First-principles data

Compound	Space group	Case	Functional	Remark	Result
amorphous WO3 network	-	reaction W-O + H2O → W-OH + H-O of one molecule with one W-O bond, W–O bond length 1.69 Å (typical site), attacked W coordination 5 O, leaving O coordination 1 W	rev-vdW-DF2 on r2SCAN+rVV10 geometries	the same calculation in r2SCAN+rVV10 missed its lab check on reaction energies; a learned potential made the glass; its cells are open ones, with large voids; the search is unsure in glasses with a metal; the attacked bond doesn't fully break	ΔEr with respect to the isolated gas molecule and the empty glass host (exothermic if < 0) -0.17 eV
the first intermediate in the aqueous cleavage of the Si-N bond of Si(SiH3)2(NH2)-NHSiH3 (a cluster model of silicon-rich nitride) by HF2⁻	-	3 further explicit waters, etchant at 1 mol/L, associative path; at this point: adduct	B3LYP-D4/C-PCM	-	distance between the central Si and the leaving N 1.750 Å; new-bond length d(Si–F) 1.762 Å; angle between the newly formed bond and the leaving-group bond 91 °
reaction CO* → C* + O* on Si-terminated NbSi2(10-12) precovered with 11.7 O per nm²	-	slab area 1.53 × 10⁻¹⁴ cm² per cell	harmonic transition-state theory on r2SCAN+rVV10//rev-vdW-DF2	the same calculation in rev-vdW-DF2 missed its lab check on clean surfaces' barriers; the surface itself rearranges; the layer has a lower arrangement that the search missed; may include a further rebuilding of the surface	300 °C reverse rate constant per site at unit coverages, log10(k/s⁻¹) 2.0
clean (0001) face of Al2O3 in the alpha phase	-	surface O atom (bonded to 3 Al, and to Ga of the adsorbate; 0.1 Å below the adsorbate-free surface's top heavy atom; one of 3 alike) beside intact adsorbed GaCl3, adsorbate coverage of 0.73 per nm²	PBEsol ΔSCF on r2SCAN+rVV10 geometries	its lab check passed, but had no case like this	O 1s core ionization energy (relative to the vacuum level of the surface with no adsorbate, calibrated using one experimental peak) 536.44 eV; XPS chemical shift of O 1s from the substrate component 0.98 eV
tetragonal BaO3Ti	No. 99	Pd_i defect	HSE	the perfect host is probably unstable at 0 K; a lower state may be missing; a further charge may be stable; a charge may not be stable; this method missed its lab check	highest stable defect charge state 3 e
HBr on the Si/Ti-terminated C54 TiSi2(131) surface (a < b < c setting)	-	-	optB88-vdW//rev-vdW-DF2	the same calculation in rev-vdW-DF2 missed its lab check on binding energies; some starts fell apart, so it may be short-lived	harmonic ΔG_ads at 200 °C, 10 Pa 0.32 eV; harmonic ΔG_ads at 300 °C, 10 Pa 0.53 eV; harmonic ΔG_ads at 400 °C, 10 Pa 0.73 eV
threefold-coordinated Ge with two Si and one Ge neighbours and an unpaired dangling bond, near SiO2 on relaxed Si0.5Ge0.5(001)	-	0.5 Å into the Si0.5Ge0.5 from interface 2, total charge 0, reaction: Ge• + NH3 → Ge-NH2 + H	RPBE	one path at one site in one model; the bonds that change differ from those named; the released atom ends up bonded, not free; not checked against measurements	reverse reaction barrier 0.27 eV
bare TiN(100)	-	surface Ti atom (bonded to 5 N, and to O of the adsorbate; 0.2 Å above the adsorbate-free surface's top heavy atom) beside the adsorbed product of the step MeOH → OMe* + H* (MeOH dissociates at a bond to H), coverage 0.86 per nm²	r2SCAN on r2SCAN+rVV10 geometries	the program warned about the relaxation's electronic state; the product may have lower forms	Ti Bader charge (ground state) 2.02 e; q_Bader(Ti) with the core hole (hole charge included) 1.66 e